Simulation summary

silanol-terminated SiO2 (α-cristobalite, (101) face) with 4.9 single ≡Si–OH sites per nm², N atom (in C9H23HfN3; bonded to 2 C and Hf) of the adsorbed product of the step O-Hf(NEtMe)3* + H → O-Hf(NEtMe)2(NMeCHMe)* + H2 (earlier: Hf(NEtMe)4 binds at O-H and loses NEtMe as HNEtMe), coverage 0.61 per nm² / r²SCAN on r²SCAN+rVV10 geometries (remark: the product may have lower forms) / net Bader charge of the nitrogen atom in the ground state: -1.28 e / Q_Bader of N (final state, incl. core-hole charge): -1.20 e / ΔN_Bader of the adsorbate (core-hole state minus ground state, overestimates charge transfer): 0.11
β-silicon nitride (No. 176), Bi at the Si position (Bi_Si), charge -1, atom: N with 2 Si at 1.70 Å and 1 Bi at 2.18 Å, 1.9 Å from the defect / r²SCAN / net Bader charge on N in the ground state: -2.06 e / N Bader charge variation ΔQ with respect to the perfect lattice: 0.25 e